Simulation summary

an unsupported (101) nanosheet comprising 6 cationic layers of t-Hf0.5Zr0.5O2 (P42/nmc) (indexed on a 3.6 × 3.6 × 5.2 Å cell, Hf and Zr in alternate planes, bare, 2 Sm for Hf and 1 O vacancy per 45 Å² cell, dopants in the second cation layer) was studied in LDA on r2SCAN+rVV10 geometries (remark: the same calculation in r2SCAN+rVV10 missed its lab check; the doped film is only metastable with the dopants in the middle; includes a rearrangement of a face with the dopants in the middle), where its segregation energy from the film's middle (negative if favorable) equals -0.478 eV per Sm.